At the a switching path (energies and Berry phases in r2SCAN+U) level, F3 Li1 Mn1 (space group P3c1) shows an ideal switching field of 85.7 MV/cm.